Simulation summary

formula & symmetry & method & result & experiment \\
\hline
(011) LaSiTe$_{3}$ surface & P2$_{1}$/c & r2SCAN+rVV10 & surface energy 0.4 J/m^2 & - \\
Mg$_{3}$Zr$_{2}$O$_{7}$ & Cmcm & DFT-r2SCAN & ΔH$_{f}$ -3.2 eV atom⁻¹ & - \\
MnFeGa & P3m1 & DFT-r2SCAN & calculated bandgap 0.0 eV & - \\
FeTiO3 & P-1 & r2SCAN+U & bulk modulus B 185 GPa & FeTiO3 (ilmenite, R-3): bulk modulus 177 GPa (isothermal, K' fixed at 4, high-pressure X-ray diffraction) \\